Calculated properties

With r2SCAN+rVV10, we obtain for a surface Zr atom (bonded to 6 O, and to C of the adsorbate; 0.9 Å below the adsorbate-free surface's top heavy atom) beside intact adsorbed GaEt3 on bare monoclinic-phase ZrO2 (-111) substrate (coverage 0.75 per nm²) a shortest Zr–O bond length of 2.03 Å, a maximum Zr–O bond length of 2.28 Å and a substrate–adsorbate bond distance d(Zr–C) of 2.86 Å.